Calculated properties

| compound | space group | method | result |
|---|---|---|---|
| GdHBr₂ | P6₃/mmc, #194 | r2SCAN+rVV10 | largest local spin moment inside an integration sphere 6.85 μ_B |
| Ni3Mo2O8(TeO3) | C2/m | r2SCAN+U | largest local spin moment inside an integration sphere 1.70 μ_B; E(best non-AM order) − E(best AM order) -2.3 meV per magnetic atom |
| C₂H₁₂Fe₂N₂O₁₀P₂ | P2₁/c, #14 | r2SCAN+U+rVV10 | largest local spin moment inside an integration sphere 4.04 μ_B; average spin splitting in the highest 1 eV of occupied states 0.033 eV; mean spin splitting ⟨ΔE_s⟩ of the empty bands (lowest 1 eV) 0.007 eV; E(best non-AM order) − E(best AM order) 0.0 meV per magnetic atom |
| TiVIr₂ | Amm2, #38 | r²SCAN | largest local spin moment inside an integration sphere 1.07 μ_B |